Simulation summary

Crystal & Symmetry & System & Functional & Remark & Result \\
\hline
Ru transport along the coincidence interface of Cu(111) with β-Si₃N₄(0001) & - & matched at 9:1 surface cells, rotated by 0°, Si3N4 strained by -0.3% and -0.3% & RPBE & the same calculation in r2SCAN missed its lab check; an idealized interface & Ru_Cu–V_Cu pair migration barrier along [-101] 1.87 eV; Ru_Cu–V_Cu pair migration barrier along [1-21] 1.87 eV \\
TaC (100) surface, no adsorbates & - & etch step XeF2(g) → 2 F (each on 1 Ta) + Xe (on 1 Ta) (XeF2 breaking its Xe-F bond), 1.29 nm² cell & RPBE//r2SCAN+rVV10 & not checked against measurements & energy of the product relative to the separated reactants -6.66 eV \\
gas-phase protolysis NbH3Cp2 + HCOOH → NbH2(HCOO)Cp2 + H2 & - & - & transition-state theory with Eckart tunneling on PBE0-D3(BJ)//ωB97X-D3(BJ) & the same calculation in ωB97M-V missed its lab check on rates & log₁₀ of the second-order rate constant (cm³ molecule⁻¹ s⁻¹) in the infinite-pressure limit at 100 °C -27.4; log₁₀ of the second-order rate constant (cm³ molecule⁻¹ s⁻¹) in the infinite-pressure limit at 200 °C -24.5; log₁₀ of the second-order rate constant (cm³ molecule⁻¹ s⁻¹) in the infinite-pressure limit at 300 °C -22.6; log₁₀ of the second-order rate constant (cm³ molecule⁻¹ s⁻¹) in the infinite-pressure limit at 400 °C -21.2 \\
monoclinic HfO₂ & No. 14 & Ta_Hf–Sc_Hf pair, charge +1, spin 1/2, about C1 symmetry, nucleus: O with 2 Hf at 2.03 to 2.11 Å and 1 Sc at 2.05 Å, 2.77 Å from the atom with the most spin & r2SCAN on HSE06 geometries & in a test radical the isotropic part was over 25% off the all-electron value & isotropic ¹⁷O hyperfine constant A_iso -10.1 MHz; anisotropic ¹⁷O hyperfine coupling constant b (A∥ = a + 2b) -9.59 MHz \\